Calculated properties

crystal; functional; remark; result
AlHCl* → AlCl* + H* on the Al-terminated Ni₂Al₃(101̄1) surface; RPBE//rev-vdW-DF2; this method puts whole depositions too far uphill; ΔE of reaction with adsorbates at infinite separation -0.30 eV
homogeneous gas-phase protolytic reaction between ReF₆ and HCl producing ReClF₅ and HF; ωB97X-D3(BJ); -; "Δ‡S at 298 K and 1 bar (doublet PES, referenced to separated reactants) -143.9 J/(mol K); zero-point vibrational energy contribution to the enthalpy of activation from separated reactants along the doublet path 5.2 kJ/mol"